Computed values

With r2SCAN, we obtain for Os4Be2Si3 (space group I4mm) a magnetization M of 0.0 μB/atom. Calculations on LaGaSb2 (space group C222_1) with r2SCAN yield a D_calc of 6.71 g/cm3, an E_hull (compound itself excluded from the hull) of 65 meV/atom, a cohesive energy per atom of 3.78 eV atom⁻¹ and a density of states at the Fermi level of 0.23 per eV per atom. Calculations on TlBiSBr2 (space group P2_1/m) with rev-vdW-DF2 yield a formation energy from the elements of -0.7 eV atom⁻¹. Calculations on BaSr3FeO5 (space group Cmcm) with r2SCAN+U yield a magnetization M of 0.0 μB/atom. Calculations on RbSm5Te8 (space group C2/m) with PBE yield a D_calc of 5.58 g/cm3. With HSE06, we obtain for chalcopyrite lithium gallium telluride (space group I-42d) a formation energy from the elements of -0.8 eV atom⁻¹. Calculations on TlCl2 (space group P4_2/mnm) with r2SCAN yield an average volume per atom of 31 Å^3/atom. Calculations on titanium trichloride (space group P-1) with r2SCAN+U+rVV10 yield a D_calc of 2.66 g/cm3 and an E_hull (compound itself excluded from the hull) of -108 meV/atom. When TiCl3 (hexagonal) is measured, the density is 2.64 g/cm³ (298 K). With r2SCAN, we obtain for La2Pt2SiAs (space group P-3m1) a bulk modulus B_0 of 110 GPa. With r2SCAN, we obtain for Li3FeH7 (space group P1) an average volume per atom of 7 Å^3/atom. With the Bethe-Salpeter equation (on r2SCAN's bands), we obtain for PbHf2O5 (space group C2/m) (gap: HSE06) a lowest singlet exciton binding energy from the Bethe–Salpeter equation of 0.688 eV and an exciton singlet–triplet splitting of 214.1 meV. Calculations on trirutile-type nickel tantalate with r2SCAN+U yield a D_calc of 8.41 g/cm3 and an E_hull (compound itself excluded from the hull) of -35 meV/atom. With r2SCAN, we obtain for SrMgTiO4 (space group P4/nmm) a magnetization M of 0.0 μB/atom. With r2SCAN, we obtain for EuBe2(BO3)2 (space group P-1) a D_calc of 4.23 g/cm3, an E_hull (compound itself excluded from the hull) of 35 meV/atom and a cohesive energy per atom of 6.44 eV atom⁻¹. Calculations on Mn2FeNbO6 (space group R3) with r2SCAN+U yield a formation energy from the elements of -2.3 eV atom⁻¹. With DD-r2SCANH, we obtain for akimotoite (magnesium metasilicate) (space group R-3) a calculated bandgap energy of 10.3 eV. In experiments on MgSiO3 (enstatite, Pbca), the band gap is 8.8 eV (300 K, normal-incidence specular reflectance).